We ran r²SCAN on Zr₃In₂Ga (P4/mmm) (-2.25% uniaxial strain along [100], other dimensions held) and found that its mean nearest-neighbour (NN) spacing is 2.978 Å, its minimum distance from Ga to its nearest neighbors is 2.910 Å and its longest Ga–X distance (X = first-shell neighbor) is 3.116 Å.
We ran PBEsol on Ru₅InAl₄ (P4/mmm) and found that its C33 is 311.6 GPa, its C44 is 129.9 GPa, its Poisson's ratio (Hill) is 0.287, its longitudinal sound velocity vl (polycrystalline) is 6.331 km s⁻¹, its transverse acoustic velocity vT in polycrystalline form is 3.459 km s⁻¹ and its θD from elastic constants is 479.0 K.
We ran SevenNet-l3i5+D3(BJ) (machine-learned potential) on TiSn₃S₈ (P3m1) (-2% uniaxial strain along [1-100]) and found that its mean atomic volume is 21.5 A^3/atom.
We ran rSCAN on HfPdNiAl (P6̄m2) and found that its E_f is -0.74 eV per atom.
When V₃Ru₂ (P4/mmm) (-2% biaxial strain in the (110) plane) is calculated with PBEsol (remark: doubtful), the ΔE vs. the undeformed cell is 14.72 meV atom⁻¹.
We ran PET-OMat-S (machine-learned potential) on CsCrS₂ (Immm) (remark: doubtful: it relaxed to a cell whose proportions differ from the given one's by over 8%) and found that its E_f is -0.96 eV per atom.
We ran AM05 on HfNbF₆ (P4/mmm) (P4/mmm order with 67% unlike pairs) and found that its mean atomic volume is 17.6 A^3/atom.
We ran mBEEF on W₂MnRu₃ (P4/mmm) (remark: not the ground state; doubtful: it includes the strain energy of another functional's geometry) and found that its E_f is 0.08 eV per atom.